Q: What does HSE06 give for a sulfur atom occupying a chlorine lattice site (S_{Cl}) in a sheet of WO₂Cl₂ (25% S-doped) (remark: doubtful)?
A: The VBM depth below vacuum is 8.0 eV.

Task: estimate the PBEsol result for the (11-20) facet of rhombohedral RuCo₂PtAl₄ (space group R-3m, no. 166) (t_film = 6.2 Å).
Answer: nearest-neighbor distance averaged over all atoms 2.481 Å, distance between the top and bottom atomic planes of the slab 4.361 Å and shortest interatomic distance 2.419 Å

Q: What does PBEsol give for monoclinic Sn₄GeS₄Se (space group Cm, no. 8)?
A: The a is 6.984 Å, the unit cell dimension b is 4.030 Å and the c is 16.72 Å.

Q: What does PBEsol give for the (001) surface of IrAl3 (space group Cmcm) (12.7 Å film)?
A: The E_surf is 2.0 J/m².

Q: What does r2SCAN give for a neutral fluorine vacancy defect (Vac_{F}) (5-fold site) in tetragonal CsF₂ (space group I4/mmm, no. 139) (calculated in a cell of 30 atoms)?
A: The total spin magnetic moment of the cell is 1 μB and the largest single-site spin moment (m_max) is 0.529 μB.

Task: estimate the HSE06 result for the (100) facet of tetragonal AlHfNbO₆ (space group P4₂nm, no. 102) (t_film = 9.3 Å).
Answer: nearest-neighbor distance averaged over all atoms 1.875 Å, distance between the top and bottom atomic planes of the slab 9.139 Å and shortest interatomic distance 1.771 Å

Q: What does PET-MAD-S 1.6 (machine-learned potential) give for cubic Na₃TeF (space group Pm-3m, no. 221)?
A: The VRH shear modulus G is 29.57 GPa, the polycrystalline Young's modulus (Hill) is 69.34 GPa, the C11 is 83.35 GPa, the C12 is 11.24 GPa, the C44 is 25.90 GPa and the Voigt-Reuss-Hill Poisson ratio ν_VRH is 0.172.

Task: estimate the r2SCAN result for the (10-10) surface of Ti2Pt3Cu3 (space group R32) (6.1 Å film).
Answer: vacuum work function 4.5 eV

Task: estimate the PET-OMat-S (machine-learned potential) result for a neutral S interstitial in CdHg2S3 (space group I-4m2) (30-atom cell, from the pure elements).
Answer: energy of formation 1.3 eV

Q: What does PBEsol give for Mo substituting for Ta (site 5 of 7) in Ta7WC4 (space group Pm) (1 in 14)?
A: The density of states N(E) averaged over approximately EF ± 0.4 eV is 0.342 states/eV per atom.

Task: estimate the SevenNet-l3i5 (machine-learned potential) result for orthorhombic AuCu₄Mg₂Zn₂ (space group Imm2, no. 44).
Answer: S-wave velocity of the polycrystalline material 1.696 km s⁻¹ and Debye temperature from elastic wave velocities 233.9 K

Q: What does HSE06 give for the (11-20) facet of trigonal BaCaAu₂As₂ (space group P-3m1, no. 164) (t_film = 8.9 Å)?
A: The calculated direct band gap is 0.256 eV.